DFT results

ε-dititanium nitride(001) [P4₂/mnm], 7.5 Å thick by rVV10 → DOS within ~0.2 eV of EF 1.034 states/eV per atom
ThCoSi3 [I4mm], (100) surface, 8.3 Å film by DFT-r2SCAN → DOS within ~0.2 eV of EF 0.348 states/eV per atom
tetragonal ZrTaC₂ [P4/mmm] by DFT-PBE → DOS within ~0.2 eV of EF 0.287 states/eV per atom, average Fermi velocity 7.406 10⁵ m/s
tetragonal TiVO₄(100) [I4̄m2], 7.5 Å thick by DFT-PBEsol → DOS within ~0.2 eV of EF 0.400 states/eV per atom, spin polarization around the Fermi energy 66.44 %, maximum local spin moment 0.975 Bohr magnetons
rhombohedral FeMnSSe(112̄0) [R3m], 3.5 Å thick by DFT-r2SCAN (remark: doubtful) → DOS within ~0.2 eV of EF 0.402 states/eV per atom, spin polarization around the Fermi energy 62.19 %
gupeiite (triiron silicide), (110)-oriented surface, 7.9 Å thick by DFT-PBE → DOS within ~0.2 eV of EF 0.863 states/eV per atom, spin polarization around the Fermi energy -33.71 %, maximum local spin moment 2.596 Bohr magnetons
L10 AgAu by DFT-PBE → DOS within ~0.2 eV of EF 0.246 states/eV per atom, average Fermi velocity 11.47 10⁵ m/s
monoclinic IrRh₂Al₃(001) [C2/m], 12.6 Å thick by DFT-PBEsol → DOS within ~0.2 eV of EF 0.289 states/eV per atom
trigonal CrFeTe₂(112̄0) [P3̄m1], 6.0 Å thick by DFT-PBEsol → DOS within ~0.2 eV of EF 0.971 states/eV per atom, maximum local spin moment 3.143 Bohr magnetons
monoclinic LiNiO₂ (lithium nickel dioxide) [C2/m], (100)-oriented surface, 7.2 Å thick by DFT-PBE → DOS within ~0.2 eV of EF 0.360 states/eV per atom, spin polarization around the Fermi energy -85.82 %, maximum local spin moment 0.688 Bohr magnetons
monoclinic CoNiO₄ [P2/m] by PBE+D3(BJ) → DOS within ~0.2 eV of EF 0.465 states/eV per atom, spin polarization around the Fermi energy -77.80 %, maximum local spin moment 0.701 Bohr magnetons
Zr₂InC MAX phase(112̄0), 5.0 Å thick by r2SCAN+rVV10 → DOS within ~0.2 eV of EF 0.668 states/eV per atom
rutile molybdenum(IV) oxide by DFT-PBE (remark: doubtful) → DOS within ~0.2 eV of EF 0.307 states/eV per atom, spin polarization around the Fermi energy 67.97 %
monoclinic NbMoAs₂ [P2₁/m] by DFT-PBE → DOS within ~0.2 eV of EF 0.582 states/eV per atom
Ag3In [C2/m], (100) surface, 10.1 Å film by DFT-PBE (remark: doubtful) → DOS within ~0.2 eV of EF 0.298 states/eV per atom
tetragonal CoAgCu(110) [I4mm], 5.5 Å thick by DFT (LDA) → DOS within ~0.2 eV of EF 1.292 states/eV per atom, spin polarization around the Fermi energy -75.97 %, maximum local spin moment 1.605 Bohr magnetons